DFT results

Formula & Symmetry & Functional & Result \\
\hline
YAgTeSe & No. 35 & r2SCAN+rVV10 & E$_{f}$ -1.25 eV/atom \\
C$_{15}$H$_{13}$N$_{3}$O$_{5}$ & No. 2 & r2SCAN+rVV10 & occupation n_2p per C atom 2.7; mean energy of the filled carbon 2p states measured from the valence band edge -5.28 eV; occupation n_1s per H atom 0.6; mean energy of the filled hydrogen 1s states measured from the valence band edge -6.40 eV; occupation n_2p per O atom 4.5; mean energy of the filled oxygen 2p states measured from the valence band edge -4.85 eV \\
Sc$_{4}$Bi$_{3}$Te & No. 65 & r2SCAN+rVV10 & bulk elastic modulus 67 GPa \\
Mn$_{2}$SnF$_{8}$ & No. 12 & r2SCAN+U shifted to the HSE06 gap & refractive index at 26° from [001] at a wavelength of 589 nm 1.52; b-axis refractive index at 589 nm 1.54; refractive index for 589 nm light polarised at an angle of 12° to the a-axis 1.55 \\